1. Rh<sub>2</sub>Si (space group Pnma, no. 62), (110) surface, outer planes as cut: Rh/Si/Si/Rh at depths of 0.0/0.2/0.4/0.6 Å, axes: 5.5 × 3.9 × 7.4 Å: RPBE//rev-vdW-DF2 (remark: not checked against measurements) surface energy per unit area (at mid-range chemical potentials) 1.84 J/m2